Simulation summary

Task: estimate the HSE06 hybrid DFT result for rhombohedral gadolinium orthoaluminate (GdAlO3) (space group No. 167) (+3% uniaxial strain parallel to [1-100]).
Answer: magnetization M 1.4 μ_B/atom

Q: What does DFT-LDA give for NbMoSe3Te (space group P3m1)?
A: The heat of formation is -0.7 eV per atom.

Q: What does r2SCAN meta-GGA give for Ba2NiVO6 (space group Fm-3m)?
A: The magnetization M is 0.1 μ_B/atom.

Q: What does r2SCAN meta-GGA give for a sheet of AlGaMgS4 (remark: doubtful: it includes the strain energy of another functional's geometry)?
A: The heat of formation is -1.0 eV per atom.

Task: estimate the DFT (PBEsol) result for rutile tungsten(IV) oxide (space group No. 136) (biaxially strained by +3% in the (001) plane).
Answer: near-Fermi-level density of states (DOS, window half-width ≈ 0.2 eV) 0.226 states/eV per atom

Task: estimate the DFT (PBEsol) result for monoclinic Zn4S3O (space group No. 8) (biaxially strained by -2.4% in the (010) plane).
Answer: mean atomic volume 17 Å³/atom

Q: What does HSE06@PBE give for tetragonal HfZrGe2O8 (space group No. 82) (biaxially strained by -3% in the (001) plane)?
A: The calculated smallest direct gap is 6.442 eV.

Q: What does HSEsol give for BaSrTi2O6 (space group Cm)?
A: The calculated band gap is 3.7 eV.
When Ba0.5Sr0.5TiO3 (alloy, Pm-3m) is measured, the optical gap is 3.2 eV (film, spin-coated at 8000 rpm on Si(100), annealed 850 C, reflectance Tauc plot).

Task: estimate the PET-OMAD-S (machine-learned potential) result for tetragonal RbTi2CP (space group No. 99) (remark: without LO-TO splitting).
Answer: ω_max(Γ) 564 cm^-1

Task: estimate the PET-MAD-S 1.6 (machine-learned potential) result for trigonal Si4Ge3Sn (space group No. 156).
Answer: mean atomic volume 23 Å³/atom

Q: What does DFT (PBE) give for tetragonal Re6InGeC2 (space group No. 123)?
A: The near-Fermi-level density of states (DOS, window half-width ≈ 0.2 eV) is 0.948 states/eV per atom.

Q: What does revTPSS give for cubic Ag3Sb (space group No. 221)?
A: The near-Fermi-level density of states (DOS, window half-width ≈ 0.2 eV) is 0.285 states/eV per atom.